DFT results

Formula  Symmetry  System  Method  Remark  Surface energy [J/m²]
V3GaC(110) surface  Cmcm  11.3 Å thick film  DFT (r2SCAN)  -  2.96
Ca2Zn3  Immm  (100) surface, 6.6 Å film  hybrid DFT (HSE06)  doubtful: it includes the strain energy of another functional's geometry  0.80
Sc2Ni3Zn(10-10) surface  P63/mmc  12.9 Å thick film  r2SCAN+rVV10  -  2.10
TaIr(100) surface  Pmma  13.7 Å thick film  r2SCAN+SOC  -  2.39
Li3CeBi2(10-10) surface  P-3m1  12.1 Å thick film  hybrid DFT (HSE06)  doubtful: it includes the strain energy of another functional's geometry  0.88
Ga4NP2As(11-20) surface  P3m1  9.3 Å thick film  DFT-PBEsol  doubtful: the reference from which the result counts may be unsound  0.33
CaCu2S2(11-20) surface  P-3m1  11.5 Å thick film  MACE-MPA-0 (machine-learned potential)  -  0.53
MgCd2S2Te  P3m1  (11-20) surface, 10.6 Å film  DFT (LDA)  doubtful: it includes the strain energy of another functional's geometry  0.40
PaCl4  I41/amd  (110) surface, 8.8 Å film  DFT-PBEsol  -  0.23
Rh2ZnB  Cmcm  (110) surface, 11.2 Å film  DFT-PBEsol  -  2.33
Ta8Ni(110) surface  I4/mmm  20.2 Å thick film  optPBE-vdW  doubtful: it includes the strain energy of another functional's geometry  2.63
CaGa2Sn(001) surface  Pnma  11.3 Å thick film  HISS  doubtful: it includes the strain energy of another functional's geometry  0.58